r2SCAN gives BaScPd2 [P4/mmm] a mean atoms-in-molecules (AIM) basin volume for Ba of 25.5 Å³, a mean atoms-in-molecules (AIM) basin volume for Sc of 11.2 Å³ and a mean atoms-in-molecules (AIM) basin volume for Pd of 26.9 Å³.

r2SCAN gives DyCd3 [Cmcm] a mean atoms-in-molecules (AIM) basin volume for Dy of 18.9 Å³ and a mean atoms-in-molecules (AIM) basin volume for Cd of 24.5 Å³.

r2SCAN predicts that CoIrPt6 [I4/mmm] has a mean atoms-in-molecules (AIM) basin volume for Co of 9.3 Å³, a mean atoms-in-molecules (AIM) basin volume for Ir of 15.1 Å³ and a mean atoms-in-molecules (AIM) basin volume for Pt of 15.5 Å³.

r2SCAN predicts that NbPtGa2 [P4/mmm] has a mean atoms-in-molecules (AIM) basin volume for Nb of 14.2 Å³, a mean atoms-in-molecules (AIM) basin volume for Pt of 20.8 Å³ and a mean atoms-in-molecules (AIM) basin volume for Ga of 13.6 Å³.

r2SCAN gives CaPt2GeSi [P4/nmm] a mean atoms-in-molecules (AIM) basin volume for Ca of 13.2 Å³, a mean atoms-in-molecules (AIM) basin volume for Pt of 24.4 Å³, a mean atoms-in-molecules (AIM) basin volume for Ge of 16.3 Å³ and a mean atoms-in-molecules (AIM) basin volume for Si of 12.0 Å³.

r2SCAN predicts that Y2Pt2Sn [Cmmm] has a mean atoms-in-molecules (AIM) basin volume for Y of 15.4 Å³, a mean atoms-in-molecules (AIM) basin volume for Pt of 25.0 Å³ and a mean atoms-in-molecules (AIM) basin volume for Sn of 31.9 Å³.

r2SCAN+rVV10 gives CmH2I [R-3m] an average Bader volume of Cm of 18.8 Å³, a mean atoms-in-molecules (AIM) basin volume for H of 7.9 Å³ and a mean atoms-in-molecules (AIM) basin volume for I of 39.7 Å³.

r2SCAN predicts that BaAu2In2 [I4/mmm] has a mean atoms-in-molecules (AIM) basin volume for Ba of 27.2 Å³, a mean atoms-in-molecules (AIM) basin volume for Au of 29.1 Å³ and a mean atoms-in-molecules (AIM) basin volume for In of 22.9 Å³.

r2SCAN+rVV10 predicts that La2SnBr8 [C2/m] has a mean atoms-in-molecules (AIM) basin volume for La of 21.4 Å³, a mean atoms-in-molecules (AIM) basin volume for Sn of 23.5 Å³ and a mean atoms-in-molecules (AIM) basin volume for Br of 36.0 Å³.

r2SCAN+rVV10 predicts that InGa3Se4 [P63mc] has a mean atoms-in-molecules (AIM) basin volume for In of 22.6 Å³, a mean atoms-in-molecules (AIM) basin volume for Ga of 17.8 Å³ and a mean atoms-in-molecules (AIM) basin volume for Se of 32.4 Å³.

r2SCAN predicts that InGa3O6 [P-1] has a mean atoms-in-molecules (AIM) basin volume for In of 11.3 Å³, a mean atoms-in-molecules (AIM) basin volume for Ga of 8.2 Å³ and a mean atoms-in-molecules (AIM) basin volume for O of 13.0 Å³.

r2SCAN gives MnNi7Bi2As2 [I4/mmm] a mean atoms-in-molecules (AIM) basin volume for Mn of 10.5 Å³, a mean atoms-in-molecules (AIM) basin volume for Ni of 12.8 Å³, a mean atoms-in-molecules (AIM) basin volume for Bi of 24.2 Å³ and a mean atoms-in-molecules (AIM) basin volume for As of 20.4 Å³.

r2SCAN gives MoPd6Ga [P4/mmm] a mean atoms-in-molecules (AIM) basin volume for Mo of 13.4 Å³, a mean atoms-in-molecules (AIM) basin volume for Pd of 15.4 Å³ and a mean atoms-in-molecules (AIM) basin volume for Ga of 12.4 Å³.

r2SCAN gives La2Pd6Si [P-3m1] a mean atoms-in-molecules (AIM) basin volume for La of 19.7 Å³, a mean atoms-in-molecules (AIM) basin volume for Pd of 19.4 Å³ and a mean atoms-in-molecules (AIM) basin volume for Si of 12.5 Å³.

r2SCAN predicts that Rh6In3Sn2B2 [P-62m] has a mean atoms-in-molecules (AIM) basin volume for Rh of 17.4 Å³, a mean atoms-in-molecules (AIM) basin volume for In of 16.8 Å³, a mean atoms-in-molecules (AIM) basin volume for Sn of 20.6 Å³ and a mean atoms-in-molecules (AIM) basin volume for B of 6.9 Å³.

r2SCAN gives Zr2PdGa8 [P4/mmm] a mean atoms-in-molecules (AIM) basin volume for Zr of 15.0 Å³, a mean atoms-in-molecules (AIM) basin volume for Pd of 18.8 Å³ and a mean atoms-in-molecules (AIM) basin volume for Ga of 17.5 Å³.